At the transition-state theory on rev-vdW-DF2//r2SCAN+rVV10 (no better than guessing on published processes) level, the initial uptake of PCl3 with no inhibitor on bare Si(100), with buckled dimers (p(2×2)) versus dried amorphous SiO2, with strained, exposed Si and 1.4 free OH per nm² (partial pressure of the precursor: 10 Pa) (remark: this method missed its lab check on sticking probabilities; first steps on ideal surfaces, not a film's selectivity; one patch of a glass that a learned potential made; the limits are for a further step that takes 1 s or no time; the slab has a lower form; this approach missed its lab check on selectivity; uptake on bare Si may be too high) shows a lower limit of the log10 uptake rate ratio (bare Si to dried SiO₂) at 400 °C of 5.2, a lower limit of the log10 uptake rate ratio (bare Si to dried SiO₂) at 500 °C of 5.1, a lower limit of the log10 uptake rate ratio (bare Si to dried SiO₂) at 600 °C of 4.7, an upper bound of the log10 uptake rate on bare silicon relative to dried SiO₂ at 400 °C of 8.0, an upper bound of the log10 uptake rate on bare silicon relative to dried SiO₂ at 500 °C of 9.2 and an upper bound of the log10 uptake rate on bare silicon relative to dried SiO₂ at 600 °C of 9.1.